Simulation summary

* amorphous InGaZnO4, O atom (bonded to 4 Zn; 3.19 Å from the defect) at an O vacancy holding one H (charge -1; as H on metal; the missing O was bonded to 3 In and 1 Zn; nearest metals Zn at 1.5 Å, Zn at 1.7 Å, Zn at 1.8 Å, Zn at 2.4 Å and Zn at 3.2 Å): r²SCAN (remark: not checked against measurements; a learned potential made the glass; metals trap two of the electrons, and in HSE06 such forms are almost never as stable as charge +1; includes a lasting rearrangement of the glass; without the cell's charged background, about 0.2 eV higher per unit of positive charge; with the core hole its sign may differ) initial-state ΔBE(O 1s) vs. the O mean in the defect-free film 0.23 eV, defect-induced initial-state shift in the O 1s binding energy of the same atom 0.09 eV
* a-SiO2 with an OH site density of 4.1 sites/nm², reaction Ru(tmm)(CO)3 → Ru(tmm)(CO)2* + CO (Ru(tmm)(CO)3 = tricarbonyl(trimethylenemethane)ruthenium) at a full inhibitor layer of butyl(dimethylamino)dimethylsilane (bound by SiMe2(nBu)(NMe2) + H* → SiC6H15* + C2H7N; 2.1 per nm²), less one molecule per cell,, 1.45 nm² cell, gas at 10 Pa: transition-state theory on optB88-vdW//r²SCAN+rVV10 (remark: not checked against measurements; one patch of a glass that a learned potential made; the slab has a lower form; with estimated vibrations) log10 of the net turnover frequency in s⁻¹ at 150 °C, neglecting competing reactions -12.0, log10 of the net turnover frequency in s⁻¹ at 250 °C, neglecting competing reactions -10.0, log10 of the net turnover frequency in s⁻¹ at 350 °C, neglecting competing reactions -8.7
* free-standing (100) slab of polar orthorhombic (Pca21) HfO2 with 6 cation layers, polar axis c, with 1 NH3 taken up on each face per 25 Å² cell: HSE06 on r²SCAN+rVV10 geometries (remark: not checked against measurements; sensitive to the arrangement of H; the k-mesh can miss a band edge) IP (surface with the higher vacuum level) 6.61 eV, depth of the valence band maximum below the lower of the two surface vacuum levels 5.37 eV, depth of the conduction band minimum below the higher of the two surface vacuum levels 1.86 eV, electron affinity χ at the face with the lower vacuum level 0.63 eV, calculated VBM–CBM gap (counting any surface states) 4.74 eV